Computed values

single interstitial K atom in a-Ta50N32O18, relaxed from the largest voids, site-averaged / r²SCAN (remark: a learned potential made the glass) / electrons lost by K at the lowest-barrier hop's transition state (Bader analysis): 0.74 e / QTAIM atomic volume of K at the saddle point of the hop with the smallest migration barrier: 14.9 Å3 / on-site magnetic moment of potassium at the saddle point of the lowest-activation-energy hop: 0 Bohr magnetons / NN distance of K (saddle point, lowest-barrier hop): 2.31 Å
K substituted at the Ru position in non-crystalline Ru50Zr50, arithmetic mean over sites / r²SCAN (remark: a learned potential made the glass) / K Bader charge: 0.47 e / Bader atomic volume of K: 15.1 Å3 / on-site magnetic moment of K: 0 Bohr magnetons / nearest-neighbor distance of K: 2.80 Å
molybdenum carbide (Mo2C) in #60, potassium-for-molybdenum substitution (K_Mo) / r²SCAN / net Bader charge of potassium: 0.53 e / atomic magnetic moment of potassium: 0 Bohr magnetons / V_rel: 9.6 Å3 / minimum K-C distance: 2.35 Å / minimum K-Mo distance: 2.83 Å
K substituted at the Ni position in non-crystalline Ni55W45, arithmetic mean over sites / r²SCAN (remark: a learned potential made the glass) / K Bader charge: 0.47 e / Bader atomic volume of K: 12.3 Å3 / on-site magnetic moment of K: 0 Bohr magnetons / nearest-neighbor distance of K: 2.38 Å